Simulation summary

| Compound | Symmetry | Theory | G [GPa] | Young's modulus of elasticity [GPa] |
|---|---|---|---|---|
| CoTh | Cmcm | DFT (r2SCAN) | 23 | 63 |